{"formula": "zincblende InAs", "case": "Hf_In center", "xc": "DD-RSH-CAM", "nearest-neighbor Hf-As distance (charge state +1) [Å]": 2.61, "magnitude of the Hf displacement from its lattice site for defect charge +1 [Å]": 0.09}
{"formula": "CuAu-ordered GaAlAs2", "sg": "P-4m2", "case": "Hf on Ga's site, an ordered alloy", "xc": "r2SCAN", "nearest-neighbor Hf-As distance (charge state 0) [Å]": 2.57, "magnitude of the Hf displacement from its lattice site for defect charge 0 [Å]": 0.03}